| crystal | system | theory | remark | nitrogen addition energy measured from the stoichiometric interface, with an uncorrected N2 reference at 0 K [eV per N added] |
|---|---|---|---|---|
| wurtzite-phase AlN (0001) layer between two grounded Ru (0001) contacts | 8 cation planes thick, hcp Ru strained to fit the film, abrupt single-domain model, with 1 N added for each outermost cation at its top interface, polarized toward the top interface | RPBE on r²SCAN+rVV10 geometries | not checked against measurements; includes any change in the interface's reconstruction | -0.24 |